Ag in place of one Ti atom 4.5 Å below the Ti(0001) surface
functional: rev-vdW-DF2
remark: magnetic, but relaxed without spin
vertical position of Ag above the clean surface's outermost atoms: -4.48 Å
displacement Δr of Ag from its nominal lattice site: 0.05 Å
Ag–Ti nearest-neighbour distance: 2.87 Å
Bader charge of the silver atom: -1.51 e
Δr_max (host atoms): 0.08 Å